At the rev-vdW-DF2 on r²SCAN+rVV10 geometries level, single Co atom on unsupported graphene with one V_C point defect (remark: the same calculation in r2SCAN+rVV10 missed its lab check) shows an E_ads at the most favorable site, referenced to the isolated atom, positive for binding of 7.58 eV, a penetration transition-state energy vs. free atom of -4.93 eV, a most favourable site energy, adatom on the perfect sheet taken as zero of -6.80 eV and an energy at the through-sheet saddle point with respect to an adatom on the defect-free sheet of -4.15 eV. At the B2GP-PLYP-D3(BJ)//ωB97X-D3(BJ) level, HfFCl⁺ formation from gas-phase HfF2Cl (e⁻ + HfF2Cl → HfFCl⁺ + F + 2e⁻) (remark: not checked against measurements) shows a thermodynamic energy threshold E_thr at 0 K of 14.33 eV. According to r²SCAN-D4//ωB97X-D3(BJ), dissociative electron attachment to gas-phase SiH2(THF) yielding H⁻ and SiH(THF) (thf: tetrahydrofuran) (remark: not checked against measurements) has a thermodynamic energy threshold E_thr at 0 K of 2.48 eV. At the r²SCAN+rVV10 level, the reaction GeH4(g) → GeH3* + H* (dissociative adsorption; GeH3 goes to the C atom and H to the Si atom) at the two atoms of one dimer (bare Si and bare C) on clean Si(001)-(2×1) surface (2.36 nm² supercell) shows a formed Ge-C bond length in the final state (FS) of 2.00 Å and a formed H-Si bond length in the final state (FS) of 1.49 Å. According to RPBE, Al_5 on TiN(111) with the next N plane completely substituted by O (lowest-energy isomer identified, without surface reaction) (remark: the same calculation in r2SCAN+rVV10 missed its lab check; a larger cell may hold a lower, longer shape; an idealized termination) has an Eb/n relative to isolated adatoms (positive = attractive) of -0.13 eV, a single-atom removal energy, referenced to an isolated adatom on the surface of -0.49 eV, an E_form per atom (vs. bulk metal) of 0.28 eV, a binding energy per atom relative to free atoms (positive = bound) of 2.87 eV and an energy required to break up into separate 3- and 2-atom clusters on the surface of 0.06 eV. According to transition-state theory on rev-vdW-DF2//r²SCAN+rVV10, the reaction Mo(NtBu)2(NMe2)2 → C12H29MoN4* + H* (by C-H scission; Mo(NtBu)2(NMe2)2 = bis(tert-butylimido)bis(dimethylamido)molybdenum) on clean Mo(110) surface (A = 1.54 nm², P = 10 Pa) (remark: this method missed its lab check on sticking probabilities; a lower path may exist; with estimated vibrations) has a kB T² d ln k/dT for the reaction from the adsorbed state at 250 °C of 0.70 eV, a base-10 logarithm of the unimolecular rate constant from the adsorbed state in s⁻¹ at 250 °C of 7.0, a log10(k_rev/s⁻¹) at 250 °C of -1.9 and a log10 of the reaction probability per surface collision at 250 °C of 0.0. At the r²SCAN+rVV10 level, Hf0.5Zr0.5O2:Al (Pca2₁, 12.5% cation-site substitution, 3.12% of O sites vacant for charge balance) (no applied stress, random alloy modelled by one Hf14Zr14Al4O62 SQS, single-domain, axis convention: 1 the longest axis, 3 parallel to P on the fluorite-referenced branch) (remark: not checked against measurements; the polar phase is strongly distorted; a more distorted form of the stress-free polar phase is lower; linear only in small strains) shows a clamped-film piezoelectric coefficient d33,f along c of -9.07 pm/V. At the LAK on r²SCAN geometries level, an In atom (neighbours O at 2.14, 2.16, 2.19, 2.22, 2.23 and 2.36 Å; nearest metal Ga at 3.00 Å; 4.99 Å from the defect) at an O vacancy (charge +1; the missing O was bonded to 1 In and 2 Zn; nearest metals Zn at 2.1 Å, Zn at 2.2 Å, In at 2.2 Å, Zn at 3.5 Å and In at 5.0 Å) in reduced-density amorphous InGaZnO4 (ρ = 5.24 g cm⁻³) (remark: not checked against measurements; a learned potential made the glass; the isotropic part lacks core polarization; this form is never the stable one in HSE06) shows a ¹¹⁵In Fermi contact hyperfine coupling of 261 MHz, a ¹¹⁵In HFCC (smallest-magnitude principal component) of 256 MHz, a ¹¹⁵In A-tensor principal value (middle by absolute value) of 257 MHz and a ¹¹⁵In HFCC (largest-magnitude principal component) of 270 MHz. According to RPBE, a substitutional Cr atom (CrCo) in cubic cobalt (Co) [Fm-3m] (remark: this method missed its lab check) has a relaxation volume of 0.7 Å³, a dE_f/dε for biaxial strain in the (111) plane, tension positive of -11 meV/% and a formation energy change per unit tensile strain under [100] uniaxial stress of -2 meV/%. At the r²SCAN level, an In atom (neighbours O at 2.07, 2.16, 2.17, 2.26 and 2.26 Å; nearest metal Ga at 2.91 Å; 3.69 Å from the defect) at an O vacancy holding one H (charge 0; as H on metal; the missing O was bonded to 1 In and 2 Zn; nearest metals Zn at 1.8 Å, Zn at 2.2 Å, Zn at 2.8 Å, In at 3.0 Å and Zn at 3.3 Å) in amorphous indium gallium zinc oxide with an atomic ratio of In:Ga:Zn = 1:1:2 (remark: a learned potential made the glass; it may ionize in a larger cell; this form is never the stable one in HSE06) shows a s-orbital spin population in the atom's PAW sphere of 0.033 electrons, a p-orbital spin population in the atom's PAW sphere of 0.025 electrons and an on-site d spin population (PAW sphere) of 0.009 electrons. According to r²SCAN + harmonic transition-state theory, V_O near the GeO2/Ge(001) interface (0.6 Å into the amorphous GeO2 from interface 1, total charge 0, reaction: Ge-Ge + H2 → Ge-H + H-Ge) (remark: one path at one site in one model; the bonds that change differ from those named; may include a change elsewhere in the stack; only H's modes are counted; no tunnelling; not checked against measurements) has a kf,H/kf,D at 125 °C of 1.8, a kf,H/kf,D at 400 °C of 1.7, a ratio of reverse rate constants for H and D, kr(H)/kr(D), at 125 °C of 1.7 and a ratio of reverse rate constants for H and D, kr(H)/kr(D), at 400 °C of 1.4. According to CCSD(T)//PBE0-D3(BJ), the gas-phase reaction AlMeCl2(NH2Me) → AlMeCl2 + MeNH2 has a bond dissociation enthalpy (BDE) at 298 K of 149.6 kJ mol⁻¹. At the r²SCAN with HSE06 band edges level, an As substitutional on Ti (AsTi) in anatase (titanium dioxide) (dopant-favourable growth limit, (Δμ_As, Δμ_Ti) = (-1.21, -7.4) eV with respect to the elements) (remark: not checked against measurements) shows a formation energy in the +1 charge state with the Fermi level at the valence band maximum of -2.33 eV and an energy of defect formation with the Fermi level at the gap centre of -0.51 eV. At the BEEF-vdW + harmonic transition-state theory on rescaled rev-vdW-DF2 geometries and vibrations level, outward migration of oxygen at Ru(10-10) (1.4 oxygen atoms per square nanometer, reaching the best surface site from the best buried site no deeper than 2.15 Å) shows a lg(k/s⁻¹) at 200 °C of 12.6, a lg(k/s⁻¹) at 300 °C of 12.7 and a lg(k/s⁻¹) at 400 °C of 12.7. According to HSE06, an interface-adjacent O vacancy for o-Hf0.5Zr0.5O2(100) on a-SiO2 (distance to interface 2 = 3.3 Å, in a-SiO2, Si coordination number 2) (remark: one site in one model) has a net magnetic moment (spin only) in charge state +2 of 0.00 μB and a d(Si–Si), shortest across the vacancy in the +2 charge state of 4.75 Å. According to r²SCAN+rVV10, HfCl4 adsorbed on a full inhibitor layer of isopropanol (bound by iPrOH → C3H7O* + ½ H2; 4.0 per nm²), less one molecule per cell, on clean W(110) surface (surface cell area 1.48 nm²) (remark: not checked against measurements) has a molecular E_ads, negative for exothermic adsorption of -0.37 eV. At the r²SCAN+rVV10 level, a lone Ru ad-atom on Re(0001) (remark: this method missed its lab check on barriers) shows an Ed (hopping, easiest direction) of 0.512 eV. At the ωB97M-V//ωB97X-D3(BJ) level, the gas-phase ion-pair formation e⁻ + SiH2MeCl → SiH2Cl⁺ + CH3⁻ + e⁻ (remark: not checked against measurements) shows a thermodynamic energy threshold E_thr at 0 K of 11.64 eV. According to PBEsol + harmonic transition-state theory on rescaled r²SCAN geometries and vibrations, B_{i} diffusion in orthorhombic rhodium silicide (RhSi) [Pnma] (along [100], the fastest diffusion direction, p(B2H6) = p(H2) = 1 bar, assuming a dilute solution and no compound formation) (remark: not checked against measurements; beyond the dilute limit, so only a formal value) has a log10 permeability in atoms/(m·s) at 800 °C of 16.9. According to transition-state theory on rev-vdW-DF2//r²SCAN+rVV10, RuO4 adsorbed on a full inhibitor layer of pivalic acid (bound by tBuCOOH → C5H9O2* + ½ H2; 3.4 per nm²), less one molecule per cell, on clean Cu(111) surface (A = 1.48 nm², P = 10 Pa) (remark: not checked against measurements; the inhibitors move aside, over an unknown barrier; with estimated vibrations) has a log10 θ_mol,eq (fractional, non-reactive) at 250 °C of 0.0. According to transition-state theory on rev-vdW-DF2//r²SCAN+rVV10 (no better than guessing on published processes), the initial uptake of RuO4 after the inhibitor pyrrole (100 Pa; a layer with a one-molecule gap in each cell wherever it stays) on bare (100)-oriented TiN relative to amorphous Si3N4 with surface group densities of 4.3 nm⁻² for NH2 and 4.3 nm⁻² for NH (precursor partial pressure 10 Pa) (remark: this method missed its lab check on sticking probabilities; first steps on ideal surfaces, not a film's selectivity; one patch of a glass that a learned potential made; the limits are for a further step that takes 1 s or no time; the slab has a lower form; this approach missed its lab check on selectivity; uptake on Si3N4 is rough; uptake on TiN(100) may be too high) has a lower-bound estimate of the decadic logarithm of the uptake-rate ratio of TiN(100) to Si3N4 at 350 °C of 7.8 and a log10 of the TiN(100)/Si3N4 uptake rate ratio, upper limit, at 350 °C of 10.1. At the r²SCAN level, an O vacancy with added 2 F near the interface of amorphous SiO2 on amorphous InGaZnO4 (model 2) (1.2 Å into the amorphous InGaZnO4 from interface 1) (remark: one site in one model; not checked against measurements) shows a binding energy of 2 F relative to free atoms (positive = bound), in charge state 0 before and after of 9.83 eV. According to r²SCAN, the tetragonal polymorph of Hf0.5Zr0.5O2 (P42/nmc) with cerium replacing 6.25% of the host cations (film constrained in plane to the (111) net of the polar phase, biaxially strained by +1%, own lowest-energy orientation, alloy modeled by one Hf15Zr15Ce2O64 SQS) (remark: not checked against measurements; the tetragonal cell is distorted, and is tetragonal only on average; the atoms moved further after the cell was relaxed, which leaves some stress) has an ε∞ (mean) of 5.01. At the r²SCAN on r²SCAN+rVV10 geometries level, a free-standing (001) film of 6 cation layers cut from θ (C2/m) Al2O3 (indexed on a 11.8 × 2.9 × 5.6 Å cell, 2×1 cell, with 1 × (O replaced by 2 Cl) on each face per 34 Å² cell) (remark: not checked against measurements) shows a surface formation energy (mean of both faces, relative to the crystal and free HCl and H2O at 0 K) of 1.2 J/m2, an energy relative to the bulk α (corundum, R-3c) phase and free HCl and H2O at 0 K of 264.2 meV per cation, an energy of the crystal that it was cut from relative to the bulk α (corundum, R-3c) phase of 54.6 meV per cation, an oxygen-to-chlorine substitution energy of the bare film per O replaced by 2 Cl (reactant HCl, byproduct H2O, negative if favorable) of -2.828 eV and a magnitude of the vacuum-level step across the film of 0.00 eV.